Calculated properties

- Zr3AlO (space group Cmcm): r2SCAN meta-GGA spectral reflectance R(λ) at 450 nm 48 %, spectral reflectance R(λ) at 550 nm 50 %, spectral reflectance R(λ) at 633 nm 49 %, spectral reflectance R(λ) at 650 nm 49 %
- ScMg2Bi (space group P4/mmm, No. 123): r2SCAN meta-GGA ⟨q_Bader⟩(Sc) 1.15 e, ⟨q_Bader⟩(Mg) 0.65 e, ⟨q_Bader⟩(Bi) -2.46 e
- Li3Ni3MnO8 (space group P-1, No. 2): HSE06 hybrid DFT computed electronic band gap 2.0 eV
- SrPt4Bi (space group F-43m, No. 216): r2SCAN meta-GGA ⟨q_Bader⟩(Sr) 1.38 e, ⟨q_Bader⟩(Pt) -0.51 e, ⟨q_Bader⟩(Bi) 0.67 e